Q: What does LAK on r2SCAN geometries give for an O atom (bonded to 1 In, 2 Ga and 1 Zn at 1.95 to 2.28 Å) in non-crystalline In–Ga–Zn oxide with [In]:[Ga]:[Zn] = 2:3:1 (defect-free, quenched sample 4) (remark: such values missed their lab check; a learned potential made the glass)?
A: The electric quadrupole coupling constant C_Q of the O-17 nucleus is -1.76 MHz.